DFT results

According to HSE06 on r2SCAN geometries, an O atom (bonded to 1 In and 2 Ga; to 1 In, 2 Ga and 1 Zn without the defect; 3.97 Å from the defect) at interstitial H (charge -1; as a hydroxyl; nearest metals Ga at 2.2 Å, Zn at 2.4 Å, Ga at 2.4 Å, In at 2.9 Å and Ga at 3.0 Å) in a-InGaZnO4 (remark: such values missed their lab check; a learned potential made the glass; metals trap two of the electrons, and in HSE06 such forms are almost never as stable as charge +1; includes a lasting rearrangement of the glass) has a ¹⁷O quadrupolar coupling constant C_Q of 5.42 MHz.